DFT results

In5Ga3As8 (space group Pmm2) (Pmm2 order with 54% unlike pairs) was studied in DFT-HSE06 (remark: doubtful: it includes the strain energy of another functional's geometry), where its total energy with respect to the Pmm2 configuration with 38% unlike-atom pairs equals 0.067 meV/atom.